Relaxed structures from a DFT study of these cases:
- a Si vacancy with added H near the interface of Si4O5N2 on Si(001)
- a Si vacancy near the interface of Si4O5N2 on Si(001)

They can include metastable forms and reference structures, such as a clean host or a free molecule. Learned potentials proposed many of the starting structures, and made any amorphous part.

A periodic cell (H7N22O54Si153, net moment 1 μB), relaxed in HSE06:
236
Lattice="11.5491 0 0 0 11.5491 0 -0.5436 -0.5228 28.8671" pbc="T T T"
O 10.923 7.288 0.143
O 0.393 11.329 0.321
O 3.306 11.299 0.343
Si 10.301 11.41 0.51
Si 2.205 3.556 0.633
Si 9.309 3.833 0.582
O 5.171 6.022 0.61
Si 4.947 11.238 0.634
Si 4.583 7.526 0.673
Si 5.198 3.292 0.816
Si 9.482 7.431 0.984
Si 2.281 7.568 1.033
Si 1.846 11.332 1.131
Si 9.567 1.776 1.824
O 5.553 8.061 1.865
Si 1.796 5.503 2.029
Si 9.553 9.558 1.962
Si 5.482 1.456 2.125
Si 5.474 5.227 2.051
Si 1.843 1.818 2.219
Si 9.373 5.509 2.232
Si 5.532 9.651 2.305
Si 1.817 9.403 2.392
Si 7.581 1.7 3.263
Si 11.361 1.837 3.413
Si 11.402 5.533 3.428
Si 7.391 5.585 3.432
Si 7.619 9.627 3.398
Si 3.646 5.537 3.512
Si 11.334 9.426 3.52
Si 3.696 1.704 3.626
Si 3.686 9.542 3.754
Si 7.495 3.622 4.739
Si 7.494 7.585 4.717
Si 7.581 -0.088 4.821
Si 11.35 7.466 4.817
Si 11.361 11.422 4.784
Si 3.696 3.66 4.918
Si 11.376 3.678 4.861
Si 3.693 7.484 4.883
Si 3.638 11.429 5.056
Si 9.403 7.491 6.145
Si 5.639 3.639 6.218
Si 1.741 3.652 6.238
Si 9.412 3.667 6.165
Si 1.729 7.497 6.192
Si 5.635 7.518 6.194
Si 5.655 11.396 6.226
Si 9.474 11.412 6.196
Si 1.662 11.405 6.256
Si 1.701 9.44 7.533
Si 9.439 9.438 7.508
Si 1.715 1.75 7.614
Si 5.621 1.736 7.599
Si 9.451 1.761 7.573
Si 1.736 5.591 7.585
Si 5.641 5.584 7.563
Si 9.409 5.586 7.553
Si 5.609 9.445 7.552
Si 3.669 1.717 8.921
Si 7.535 1.724 8.945
Si 3.688 5.59 8.924
Si 11.346 5.588 8.935
Si 7.532 9.433 8.905
Si 11.35 9.444 8.902
Si 3.638 9.455 8.868
Si 11.358 1.742 8.964
Si 7.522 5.569 8.967
Si 3.673 3.634 10.271
Si 7.513 3.624 10.314
Si -0.183 3.652 10.307
Si -0.186 7.547 10.275
Si 7.515 7.524 10.285
Si 3.644 7.557 10.254
Si -0.18 11.344 10.308
Si 3.647 11.341 10.276
Si 7.525 11.34 10.293
Si 9.448 7.547 11.629
Si 5.561 7.6 11.613
Si 5.571 11.335 11.623
Si 1.761 3.612 11.65
Si 5.572 3.614 11.659
Si 9.443 3.588 11.651
Si 1.733 7.52 11.66
Si 1.755 11.329 11.686
Si 9.442 11.334 11.665
Si 5.497 5.636 12.862
Si 9.484 5.568 12.87
Si 5.54 1.655 13.026
Si 1.736 5.547 12.968
Si 1.739 1.699 13.065
Si 9.439 1.673 13.063
Si 1.788 9.42 13.088
Si 9.418 9.44 13.06
Si 5.615 9.488 13.076
Si 7.492 5.754 14.027
Si -0.204 5.407 14.291
Si 3.645 5.616 14.342
Si 7.465 1.685 14.372
Si -0.192 9.369 14.383
Si -0.183 1.607 14.452
Si 3.651 1.667 14.463
Si 3.73 9.432 14.498
Si 7.529 9.614 14.506
Si 7.311 3.832 15.256
Si -0.143 7.342 15.554
Si 7.516 7.535 15.563
Si 3.66 3.692 15.704
Si 11.229 3.532 15.796
Si 3.842 7.459 15.796
Si 3.611 -0.236 15.933
Si -0.186 11.211 15.858
Si 7.583 -0.019 16.059
H 1.054 7.217 16.429
Si 9.035 3.86 16.727
Si 5.625 4.426 16.791
Si 9.457 7.101 16.766
Si 5.797 6.774 16.944
H 1.777 1.731 17.029
Si 1.736 3.238 16.968
Si 5.536 -0.027 17.328
Si 1.635 10.737 17.269
N 9.215 5.44 17.376
Si 9.651 -0.039 17.478
O 8.292 2.754 17.753
O 1.495 9.122 17.859
O 6.051 3.969 18.34
O 5.38 10.161 18.274
N 5.629 1.386 18.414
N 9.729 7.643 18.418
O 10.238 1.12 18.523
O 1.992 3.747 18.507
O 6.277 6.993 18.497
O 9.416 10.247 18.464
Si 6.899 2.608 18.59
Si 9.614 6.002 18.916
Si 1.823 0.074 19.437
O 11.018 5.371 19.399
Si 9.353 8.959 19.434
Si 1.747 8.714 19.454
N 3.552 -0.006 19.618
O 3.381 8.763 19.566
Si 4.408 10.018 19.587
Si 4.538 1.401 19.792
N 1.028 1.61 19.93
Si 7.099 7.094 19.895
Si 10.85 1.389 20.021
Si 1.935 3.151 20.02
N 7.768 8.693 20.04
O 7.416 2.328 20.084
N 8.434 5.947 20.12
O 1.193 7.269 20.107
N 1.204 10.174 20.237
N 3.478 2.605 20.584
Si 0.421 5.843 20.618
O 10.355 9.123 20.75
O 7.54 -0.266 20.854
O 10.581 0.1 20.947
O 10.138 2.575 20.871
O 1.382 4.498 20.863
H 6.091 6.872 20.934
O 5.381 9.766 20.854
Si 6.988 9.782 21.095
Si 7.046 1.235 21.239
N 5.366 1.242 21.336
Si -0.152 10.294 21.251
Si 9.047 5.721 21.706
N 10.801 6.02 21.94
H 2.89 0.592 22.081
Si 3.879 1.673 22.076
O 8.716 4.232 22.239
Si 9.276 2.723 22.258
O 7.987 1.745 22.447
O 8.112 6.754 22.532
O 7.298 9.309 22.623
O 0.4 10.449 22.774
Si 7.231 7.848 23.316
O 5.649 7.447 23.368
O 10.194 2.42 23.546
H 1.389 4.921 23.642
O 3.971 2.07 23.655
Si 10.998 6.242 23.657
O 10.83 7.815 24.048
Si 0.992 10.938 24.222
H 7.098 4.409 24.3
N 0.869 5.507 24.279
O 3.241 8.097 24.35
O 2.51 -0.027 24.353
O 9.68 5.611 24.392
Si 4.723 7.519 24.693
O 0.081 0.607 24.753
Si 3.593 1.056 24.912
N 7.844 7.77 24.913
Si 10.465 1.692 24.96
N 7.145 4.968 25.139
N 0.903 9.514 25.161
Si 8.415 6.113 25.279
Si 10.926 8.786 25.347
O 4.907 0.26 25.425
O 4.634 6.026 25.356
O 9.801 9.935 25.456
O 9.184 0.929 25.592
Si 2.213 8.512 25.558
N 5.39 8.613 25.838
Si 1.358 5.562 25.939
O 10.912 2.834 25.995
Si 7.069 8.835 26.041
N 7.273 10.555 26.039
O 3.055 1.969 26.131
Si 5.769 5.147 26.145
O 1.827 7.083 26.218
Si 8.898 11.03 26.255
O 2.491 4.482 26.359
Si 5.922 -0.087 26.66
O 10.901 7.922 26.706
O 2.98 9.373 26.674
N 5.12 3.685 26.784
N 8.897 6.163 26.907
Si 3.42 3.311 26.998
N 0.02 5.268 26.987
Si 4.47 9.09 27.193
O 6.467 1.295 27.302
Si -0.399 3.642 27.358
O 6.325 6.024 27.403
Si 10.478 6.522 27.406
O 7.476 8.374 27.548
O 9.229 11.033 27.847
Si 6.088 2.756 27.922
Si 7.657 6.787 27.921
N 5.106 10.53 27.896
O 0.736 2.845 28.174
O 4.39 7.886 28.249
O 9.929 3.647 28.387
O 7.462 3.408 28.465
H 1.225 7.278 28.541
N 3.201 3.008 28.714

A periodic cell (H7N22O54Si153, net moment 1 μB), relaxed in HSE06:
236
Lattice="11.5491 0 0 0 11.5491 0 -0.5436 -0.5228 28.8671" pbc="T T T"
O 10.913 7.292 0.16
O 3.307 11.322 0.343
O 0.397 11.353 0.324
Si 10.305 11.422 0.515
Si 9.302 3.841 0.587
O 5.156 6.034 0.613
Si 4.947 11.251 0.632
Si 2.2 3.567 0.653
Si 4.579 7.542 0.677
Si 5.19 3.296 0.829
Si 9.473 7.451 0.998
Si 2.28 7.589 1.041
Si 1.85 11.354 1.135
Si 9.572 1.79 1.829
O 5.556 8.077 1.863
Si 1.802 5.524 2.038
Si 9.562 9.579 1.97
Si 5.488 1.464 2.134
Si 5.471 5.241 2.052
Si 1.848 1.834 2.237
Si 9.379 5.523 2.235
Si 5.538 9.668 2.301
Si 1.826 9.428 2.398
Si 7.588 1.722 3.266
Si 11.365 1.861 3.421
Si 7.393 5.607 3.426
Si 11.407 5.559 3.433
Si 7.625 9.653 3.395
Si 3.653 5.562 3.52
Si 11.344 9.456 3.527
Si 3.707 1.726 3.637
Si 3.697 9.572 3.757
Si 7.505 3.65 4.736
Si 7.505 7.612 4.708
Si 7.592 -0.064 4.821
Si 11.364 7.496 4.818
Si 11.373 11.451 4.792
Si 3.711 3.686 4.924
Si 11.387 3.705 4.866
Si 3.707 7.515 4.883
Si 3.655 11.456 5.067
Si 9.415 7.528 6.136
Si 9.484 -0.106 6.196
Si 1.756 3.684 6.241
Si 5.658 3.673 6.221
Si 9.42 3.701 6.163
Si 1.744 7.533 6.192
Si 5.652 7.555 6.19
Si 5.676 11.431 6.234
Si 1.677 -0.11 6.263
Si 9.428 5.628 7.541
Si 1.721 9.475 7.537
Si 9.455 9.473 7.506
Si 1.735 1.786 7.622
Si 5.653 1.775 7.606
Si 9.459 1.796 7.569
Si 1.757 5.628 7.581
Si 5.664 5.625 7.557
Si 5.634 9.479 7.555
Si 3.702 1.76 8.918
Si 3.713 5.634 8.915
Si 11.363 5.634 8.923
Si 3.664 9.495 8.868
Si 7.556 9.476 8.91
Si 11.366 9.485 8.899
Si 7.561 1.769 8.968
Si 11.363 1.785 8.952
Si 7.549 5.625 8.955
Si -0.173 -0.157 10.295
Si 3.685 -0.164 10.272
Si 7.548 -0.174 10.312
Si -0.171 3.699 10.288
Si 3.712 3.681 10.261
Si 7.557 3.697 10.311
Si -0.162 7.588 10.269
Si 3.673 7.596 10.251
Si 7.549 7.57 10.289
Si 1.773 -0.155 11.643
Si 5.595 -0.179 11.648
Si 1.78 3.649 11.604
Si 5.62 3.686 11.645
Si 1.76 7.568 11.647
Si 5.593 7.648 11.609
Si 9.483 7.6 11.636
Si 9.469 -0.171 11.683
Si 9.478 3.674 11.666
Si 1.769 5.57 12.922
Si 5.56 5.698 12.873
Si 9.543 5.652 12.918
Si 5.6 1.734 12.998
Si 9.454 1.746 13.047
Si 1.761 1.756 13.031
Si 1.809 9.501 13.036
Si 5.641 9.508 13.103
Si 9.461 9.475 13.083
Si 7.542 5.814 14.062
Si -0.114 5.49 14.326
Si 3.672 5.644 14.291
Si -0.169 1.69 14.409
Si 7.5 1.741 14.387
Si 3.702 1.788 14.386
Si -0.123 9.43 14.387
Si 3.711 9.495 14.474
Si 7.57 9.616 14.523
Si 7.337 3.891 15.284
Si 0.218 7.43 15.588
Si 7.567 7.556 15.638
Si 3.662 3.755 15.7
Si 3.433 7.493 15.743
Si -0.158 -0.239 15.81
Si 3.72 -0.093 15.81
Si -0.29 3.584 15.79
Si 7.629 -0.006 16.051
O 1.802 7.394 16.189
Si 9.073 3.892 16.746
Si 5.619 4.466 16.792
Si 9.666 7.124 16.796
H 1.788 1.784 17.004
Si 1.746 3.302 16.991
Si 5.657 6.838 16.963
Si 1.772 11.169 17.055
Si 5.573 -0.022 17.294
N 9.363 5.46 17.392
Si 9.691 -0.044 17.471
O 8.307 2.801 17.777
O 5.348 10.126 18.174
O 6.036 3.962 18.331
N 5.646 1.359 18.416
H 1.119 8.134 18.375
O 9.484 10.225 18.448
O 10.235 1.117 18.529
O 6.256 6.96 18.498
N 9.845 7.639 18.458
Si 6.9 2.611 18.593
O 1.982 3.724 18.562
Si 9.713 6.004 18.955
Si 1.839 -0.037 19.378
O 3.331 8.7 19.442
Si 9.399 8.947 19.437
O 11.118 5.402 19.476
Si 4.388 9.94 19.493
N 3.56 -0.083 19.59
Si 1.715 8.451 19.667
Si 4.545 1.326 19.788
N 1.043 1.506 19.922
Si 7.129 7.054 19.866
Si 10.864 1.344 20.026
Si 1.932 3.048 20.047
N 7.799 8.655 19.988
O 7.407 2.305 20.088
N 8.478 5.919 20.111
N 1.196 10.067 20.17
N 3.486 2.52 20.583
O 1.339 7.11 20.613
O 5.376 9.661 20.746
O 7.526 -0.324 20.792
Si 0.448 5.709 20.803
O 10.361 9.082 20.786
O 10.583 0.045 20.931
O 10.16 2.529 20.886
H 6.143 6.836 20.927
O 1.344 4.312 20.976
Si 6.977 9.722 21.032
Si 7.052 1.174 21.215
Si -0.129 10.253 21.235
N 5.374 1.159 21.333
Si 9.015 5.649 21.724
N 10.752 5.893 22.024
H 2.92 0.502 22.089
Si 3.89 1.601 22.074
O 8.641 4.157 22.221
Si 9.263 2.67 22.254
O 8.01 1.644 22.425
O 8.083 6.689 22.547
O 7.265 9.25 22.568
O 0.462 10.426 22.74
Si 7.206 7.808 23.304
O 5.623 7.414 23.374
O 3.964 2.038 23.643
O 10.171 2.422 23.56
H 1.276 4.771 23.723
Si 10.958 6.181 23.715
O 10.805 7.761 24.085
Si 0.994 10.918 24.211
H 7.072 4.394 24.339
N 0.85 5.471 24.314
O 2.506 -0.045 24.377
O 9.639 5.557 24.443
O 3.224 8.09 24.353
O 0.065 0.584 24.713
Si 4.703 7.511 24.701
Si 3.587 1.048 24.918
N 7.821 7.76 24.905
Si 10.468 1.681 24.963
N 7.112 4.964 25.17
N 0.883 9.496 25.151
Si 8.382 6.104 25.307
O 4.907 0.264 25.43
O 4.607 6.03 25.389
Si 10.91 8.765 25.358
O 9.787 9.918 25.457
O 9.193 0.923 25.61
Si 2.197 8.504 25.559
N 5.374 8.62 25.831
O 10.948 2.813 25.996
Si 1.345 5.554 25.966
Si 7.055 8.837 26.032
N 7.268 10.558 26.037
O 3.049 1.97 26.13
Si 5.743 5.152 26.175
O 1.808 7.078 26.224
Si 8.896 11.021 26.261
O 2.476 4.477 26.391
Si 5.923 -0.081 26.663
O 10.892 7.922 26.73
O 2.962 9.371 26.673
N 5.105 3.684 26.804
N 8.876 6.174 26.93
Si 3.409 3.303 27.014
N 0.004 5.264 27.011
Si 4.457 9.099 27.189
O 6.467 1.3 27.31
Si -0.405 3.632 27.364
O 6.307 6.033 27.427
Si 10.462 6.52 27.424
O 7.457 8.384 27.544
Si 6.077 2.756 27.937
Si 7.638 6.804 27.94
N 5.098 10.538 27.893
O 9.226 11.022 27.852
O 0.719 2.847 28.205
O 4.382 7.898 28.248
O 9.897 3.624 28.358
O 7.439 3.42 28.493
H 1.216 7.301 28.553
N 3.191 3.001 28.728

A periodic cell (H7N22O54Si153, charge -1), relaxed in HSE06:
236
Lattice="11.5491 0 0 0 11.5491 0 -0.5436 -0.5228 28.8671" pbc="T T T"
O 10.916 7.271 0.096
O 3.31 11.324 0.346
O 0.409 11.36 0.332
Si 9.31 3.821 0.546
Si 10.315 11.409 0.525
O 5.163 6.043 0.62
Si 4.951 11.252 0.631
Si 2.198 3.585 0.673
Si 4.588 7.552 0.681
Si 5.171 3.303 0.826
Si 9.492 7.443 0.963
Si 2.294 7.603 1.058
Si 1.859 11.365 1.149
Si 9.588 1.791 1.828
O 5.578 8.092 1.855
Si 9.586 9.565 1.974
Si 5.495 1.473 2.134
Si 5.485 5.246 2.055
Si 1.827 5.54 2.063
Si 9.413 5.515 2.202
Si 1.869 1.845 2.255
Si 5.559 9.68 2.306
Si 1.848 9.444 2.419
Si 7.602 1.734 3.273
Si 11.381 1.873 3.43
Si 7.428 5.607 3.416
Si 11.424 5.571 3.439
Si 7.648 9.662 3.407
Si 3.683 5.577 3.543
Si 11.365 9.466 3.542
Si 3.729 1.738 3.658
Si 3.726 9.591 3.776
Si 7.535 7.615 4.716
Si 11.397 -0.082 4.807
Si 7.618 -0.049 4.839
Si 7.533 3.663 4.753
Si 11.389 7.508 4.832
Si 11.412 3.72 4.877
Si 3.738 7.533 4.906
Si 3.743 3.7 4.951
Si 3.689 -0.076 5.097
Si 9.515 -0.079 6.218
Si 9.454 3.724 6.183
Si 1.77 7.552 6.21
Si 5.686 7.574 6.213
Si 9.444 7.55 6.154
Si 1.703 -0.088 6.285
Si 5.711 -0.09 6.275
Si 1.78 3.706 6.261
Si 5.692 3.693 6.256
Si 9.491 9.499 7.526
Si 1.765 1.811 7.649
Si 9.509 1.825 7.597
Si 1.787 5.652 7.606
Si 5.699 5.652 7.593
Si 9.466 5.654 7.564
Si 1.749 9.495 7.559
Si 5.673 9.499 7.589
Si 5.696 1.805 7.665
Si 3.739 5.666 8.948
Si -0.15 9.508 8.93
Si 3.692 9.518 8.894
Si 7.605 9.507 8.944
Si -0.142 1.817 9.004
Si 3.72 1.796 8.965
Si 7.631 1.813 9.014
Si -0.152 5.667 8.957
Si 7.595 5.665 8.986
Si -0.127 -0.138 10.339
Si 3.702 -0.143 10.305
Si 7.611 -0.14 10.348
Si -0.126 3.744 10.34
Si 3.727 3.726 10.313
Si -0.12 7.619 10.313
Si 3.706 7.627 10.29
Si 7.614 7.607 10.332
Si 7.628 3.754 10.358
Si 5.634 -0.132 11.643
Si 5.668 3.734 11.649
Si 5.647 7.69 11.622
Si 1.803 -0.153 11.716
Si 9.531 -0.154 11.745
Si 1.801 3.731 11.697
Si 9.547 3.768 11.748
Si 1.794 7.598 11.703
Si 9.545 7.634 11.712
Si 5.617 5.735 12.873
Si 5.606 1.781 12.992
Si 1.766 1.791 13.06
Si 9.47 1.799 13.058
Si 1.826 5.655 13.056
Si 9.686 5.737 13.073
Si 1.868 9.495 13.135
Si 5.687 9.57 13.09
Si 9.559 9.494 13.186
Si 7.599 5.835 14.072
Si 3.785 5.776 14.344
Si 7.501 1.746 14.375
Si -0.181 1.755 14.429
Si 3.712 1.84 14.395
Si 3.818 9.433 14.509
Si 7.598 9.64 14.528
Si 0.033 5.686 14.611
Si -0.027 9.412 14.564
Si 7.314 3.885 15.255
Si 7.557 7.583 15.635
Si 3.742 -0.09 15.734
Si 3.645 3.831 15.68
Si -0.208 -0.167 15.813
Si -0.274 3.614 15.852
Si 3.604 7.529 15.907
Si 7.605 0.006 16.055
Si 0.213 7.654 16.177
Si 9.028 3.87 16.727
Si 5.612 4.488 16.77
Si 9.543 7.15 16.816
Si 1.758 0.229 16.941
H 1.788 1.723 16.917
Si 5.697 6.852 16.891
Si 1.72 4.109 17.037
Si 5.528 -0.007 17.268
N 9.203 5.461 17.345
H 1.588 5.57 17.288
Si 9.632 -0.072 17.492
O 0.92 8.119 17.679
O 8.257 2.784 17.779
O 5.272 10.128 18.119
O 5.998 3.956 18.316
N 5.582 1.344 18.426
O 9.4 10.176 18.445
O 2.096 3.483 18.504
O 6.159 6.972 18.485
N 9.677 7.579 18.513
O 10.152 1.067 18.58
Si 6.843 2.601 18.588
Si 9.529 5.936 18.922
Si 1.505 8.412 19.182
O 3.141 8.703 19.15
Si 1.752 -0.036 19.26
O 10.905 5.229 19.407
Si 4.251 9.886 19.379
Si 9.286 8.911 19.458
N 3.461 -0.125 19.575
Si 4.467 1.276 19.786
N 0.998 10.005 19.835
N 0.969 1.462 19.941
Si 7.01 7.024 19.855
Si 1.885 2.985 20.015
N 7.69 8.62 20.012
Si 10.801 1.294 20.063
O 7.337 2.282 20.091
N 8.322 5.847 20.103
O 1.128 7.088 20.166
N 3.418 2.47 20.612
Si 0.327 5.681 20.617
O 5.219 9.565 20.653
O 7.401 -0.37 20.77
O 1.277 4.326 20.835
O 10.274 9.037 20.791
O 10.095 2.478 20.919
H 6.026 6.808 20.92
O 10.55 -0.01 20.976
Si 6.815 9.684 20.998
Si -0.145 10.176 21.115
Si 6.972 1.139 21.202
N 5.299 1.102 21.335
Si 8.939 5.625 21.686
N 10.7 5.893 21.93
H 2.861 0.452 22.108
Si 3.823 1.554 22.076
O 8.585 4.141 22.23
Si 9.182 2.644 22.264
O 7.934 1.606 22.418
O 8.043 6.689 22.526
O 7.093 9.237 22.55
O 0.615 10.318 22.569
Si 7.138 7.79 23.273
O 5.574 7.335 23.375
O 3.913 2.012 23.643
O 10.072 2.428 23.589
H 1.323 4.878 23.608
Si 10.921 6.179 23.626
O 10.752 7.763 23.995
Si 1.001 10.85 24.08
N 0.812 5.47 24.247
H 7.021 4.402 24.305
O 3.199 8.062 24.337
O 2.484 -0.084 24.379
O 9.617 5.562 24.395
O 0.001 0.496 24.499
Si 4.671 7.483 24.702
Si 3.559 1.017 24.915
Si 10.477 1.62 24.918
N 7.78 7.757 24.87
N 7.081 4.96 25.143
N 0.859 9.458 25.071
Si 8.355 6.103 25.26
Si 10.883 8.735 25.289
O 4.893 0.247 25.418
O 4.57 6.016 25.416
O 9.762 9.882 25.448
Si 2.163 8.473 25.534
O 9.227 0.887 25.641
N 5.343 8.615 25.814
Si 1.314 5.52 25.904
O -0.479 2.694 25.965
Si 7.026 8.829 26.008
N 7.256 10.549 26.034
O 3.034 1.931 26.143
Si 5.726 5.138 26.171
O 1.789 7.038 26.195
O 2.442 4.436 26.336
Si 8.892 10.986 26.27
O 10.891 7.868 26.647
Si 5.908 -0.09 26.653
O 2.919 9.339 26.659
N 5.085 3.668 26.792
N -0.03 5.212 26.941
N 8.852 6.163 26.884
Si 3.387 3.287 26.997
Si 4.422 9.094 27.173
O 6.45 1.291 27.305
Si -0.406 3.574 27.314
O 6.298 6.011 27.425
Si 10.446 6.481 27.362
O 7.437 8.368 27.516
Si 6.053 2.746 27.935
Si 7.632 6.792 27.914
N 5.071 10.532 27.876
O 9.225 10.97 27.861
O 9.833 3.544 28.225
O 4.371 7.898 28.24
O 0.685 2.858 28.253
O 7.402 3.413 28.519
H 1.22 7.302 28.569
N 3.173 3.017 28.719

A periodic cell (H7N22O54Si153, charge -1), relaxed in HSE06:
236
Lattice="11.5491 0 0 0 11.5491 0 -0.5436 -0.5228 28.8671" pbc="T T T"
O 10.921 7.288 0.135
O 0.394 11.329 0.318
O 3.307 11.297 0.341
Si 10.302 11.409 0.511
Si 2.205 3.557 0.632
Si 9.309 3.832 0.582
O 5.173 6.022 0.609
Si 4.949 11.238 0.634
Si 4.586 7.526 0.672
Si 5.196 3.292 0.815
Si 9.482 7.431 0.981
Si 2.285 7.566 1.035
Si 1.848 11.331 1.131
Si 9.571 1.775 1.825
O 5.562 8.063 1.857
Si 1.8 5.502 2.031
Si 9.557 9.557 1.963
Si 5.485 1.457 2.123
Si 5.476 5.227 2.051
Si 1.846 1.818 2.219
Si 9.376 5.509 2.231
Si 5.537 9.651 2.306
Si 1.821 9.402 2.393
Si 7.585 1.698 3.266
Si 11.365 1.836 3.416
Si 11.405 5.531 3.43
Si 7.395 5.583 3.434
Si 7.624 9.626 3.403
Si 3.65 5.535 3.515
Si 11.338 9.424 3.523
Si 3.7 1.703 3.627
Si 3.691 9.54 3.755
Si 7.502 3.62 4.744
Si 7.501 7.582 4.723
Si 11.357 7.463 4.821
Si 11.368 11.42 4.787
Si 7.588 11.46 4.827
Si 3.703 3.657 4.921
Si 11.382 3.676 4.864
Si 3.7 7.482 4.887
Si 3.645 11.427 5.057
Si 1.748 3.65 6.243
Si 5.646 3.636 6.224
Si 9.421 3.663 6.171
Si 1.736 7.494 6.197
Si 5.641 7.515 6.2
Si 9.411 7.487 6.151
Si 5.662 11.394 6.231
Si 9.483 11.41 6.201
Si 1.67 11.402 6.26
Si 1.712 9.437 7.539
Si 9.45 9.436 7.514
Si 1.726 1.746 7.619
Si 5.629 1.733 7.606
Si 9.465 1.758 7.581
Si 1.746 5.588 7.592
Si 5.649 5.582 7.57
Si 9.419 5.582 7.561
Si 5.617 9.443 7.559
Si 3.678 1.713 8.931
Si 7.546 1.72 8.949
Si 3.696 5.588 8.934
Si 11.357 5.585 8.945
Si 3.648 9.45 8.879
Si 7.542 9.43 8.911
Si 11.362 9.439 8.91
Si 11.373 1.738 8.976
Si 7.532 5.566 8.973
Si 3.685 3.63 10.281
Si 7.522 3.618 10.318
Si -0.164 3.65 10.32
Si -0.168 7.543 10.287
Si 7.524 7.522 10.292
Si 3.656 7.552 10.27
Si -0.161 11.338 10.321
Si 3.66 11.336 10.287
Si 7.532 11.338 10.299
Si 9.46 7.546 11.632
Si 5.576 7.594 11.626
Si 5.582 11.32 11.638
Si 1.779 3.62 11.671
Si 5.584 3.616 11.668
Si 9.454 3.588 11.652
Si 1.747 7.513 11.681
Si 1.773 11.309 11.707
Si 9.454 11.33 11.666
Si 5.489 5.631 12.879
Si 9.496 5.566 12.874
Si 5.545 1.65 13.026
Si 1.785 5.548 13.006
Si 1.757 1.692 13.069
Si 9.448 1.672 13.062
Si 1.832 9.404 13.124
Si 9.43 9.441 13.064
Si 5.599 9.479 13.098
Si 7.5 5.76 14.021
Si -0.186 5.416 14.288
Si -0.172 1.611 14.449
Si 7.471 1.688 14.369
Si 3.683 5.687 14.407
Si -0.177 9.362 14.38
Si 3.662 1.656 14.476
Si 7.535 9.601 14.5
Si 3.759 9.304 14.57
Si 7.309 3.837 15.249
Si -0.149 7.344 15.566
Si 7.507 7.528 15.571
Si 3.677 3.701 15.69
Si 11.24 3.539 15.79
Si -0.186 11.212 15.85
Si 3.617 -0.281 15.91
Si 7.581 -0.024 16.048
Si 3.62 7.41 16.026
H 1.052 7.223 16.433
Si 9.038 3.861 16.712
Si 9.447 7.103 16.745
Si 5.629 4.455 16.783
Si 5.736 6.814 16.886
H 1.788 1.74 17.029
Si 1.754 3.248 16.953
Si 5.527 -0.025 17.315
Si 1.631 10.736 17.26
N 9.219 5.439 17.365
Si 9.647 -0.036 17.465
O 8.297 2.754 17.744
O 1.432 9.139 17.876
O 6.062 3.981 18.333
O 5.386 10.174 18.284
N 5.626 1.394 18.405
N 9.721 7.646 18.407
O 10.237 1.12 18.519
O 1.987 3.754 18.502
O 6.263 7.002 18.46
O 9.41 10.256 18.46
Si 6.899 2.616 18.573
Si 9.608 6.007 18.899
Si 1.818 0.081 19.427
O 11.009 5.375 19.397
Si 9.344 8.961 19.418
Si 1.73 8.724 19.45
N 3.547 0.004 19.618
O 3.363 8.779 19.56
Si 4.4 10.026 19.58
Si 4.535 1.41 19.777
Si 7.079 7.095 19.848
N 1.024 1.618 19.931
Si 10.847 1.395 20.013
Si 1.93 3.159 20.01
N 7.759 8.692 20.026
O 7.418 2.325 20.069
N 8.424 5.951 20.105
O 1.181 7.279 20.117
N 1.201 10.187 20.248
N 3.473 2.613 20.58
Si 0.415 5.849 20.609
O 10.343 9.133 20.742
O 7.532 -0.269 20.852
O 10.137 2.582 20.866
O 1.376 4.505 20.861
H 6.088 6.871 20.907
O 5.368 9.766 20.854
O 10.574 0.114 20.951
Si 6.977 9.777 21.079
Si 7.043 1.236 21.222
Si -0.164 10.302 21.242
N 5.363 1.25 21.327
Si 9.035 5.723 21.684
N 10.79 6.021 21.933
H 2.886 0.595 22.078
Si 3.875 1.676 22.062
Si 9.268 2.726 22.246
O 8.711 4.235 22.233
O 7.981 1.746 22.435
O 8.107 6.744 22.537
O 7.289 9.305 22.613
O 0.378 10.448 22.776
Si 7.225 7.846 23.302
O 5.643 7.443 23.366
O 10.18 2.422 23.543
O 3.967 2.069 23.647
H 1.399 4.947 23.626
Si 10.988 6.241 23.645
O 10.821 7.814 24.043
Si 0.982 10.939 24.214
H 7.091 4.418 24.292
N 0.862 5.508 24.271
O 3.237 8.097 24.348
O 2.501 -0.027 24.35
O 9.681 5.609 24.399
Si 4.719 7.52 24.689
O 0.075 0.608 24.752
Si 3.588 1.058 24.901
N 7.836 7.771 24.904
Si 10.458 1.694 24.953
N 7.141 4.97 25.136
N 0.898 9.514 25.157
Si 8.411 6.116 25.272
Si 10.921 8.785 25.339
O 4.899 0.259 25.421
O 4.63 6.028 25.357
O 9.796 9.934 25.455
O 9.18 0.93 25.593
Si 2.208 8.512 25.554
N 5.385 8.615 25.834
Si 1.352 5.562 25.93
O 10.908 2.832 25.992
Si 7.065 8.836 26.033
N 7.269 10.557 26.036
O 3.053 1.971 26.123
Si 5.767 5.149 26.143
O 1.823 7.082 26.214
Si 8.895 11.03 26.254
O 2.487 4.483 26.354
Si 5.916 -0.087 26.654
O 10.899 7.922 26.7
O 2.975 9.371 26.672
N 5.118 3.687 26.781
N 8.892 6.167 26.901
Si 3.417 3.311 26.993
N 0.016 5.268 26.979
Si 4.466 9.089 27.19
O 6.46 1.296 27.296
Si -0.402 3.642 27.354
O 6.323 6.024 27.402
Si 10.473 6.522 27.398
O 7.472 8.375 27.542
O 9.227 11.031 27.846
Si 6.084 2.757 27.92
Si 7.655 6.789 27.918
N 5.103 10.53 27.893
O 0.734 2.848 28.172
O 4.387 7.884 28.244
O 9.925 3.647 28.381
O 7.461 3.404 28.463
H 1.228 7.273 28.542
N 3.199 3.008 28.709
